{"formula": "Hg4Mg5ZnS4Te6", "sg": "Pm, monoclinic", "xc": "WC", "remark": "doubtful: it includes the strain energy of another functional's geometry", "formation energy referenced to the Cm phases of Hg2Zn3S2Te3 and Hg2Mg3S2Te3 [meV per atom]": -5.606}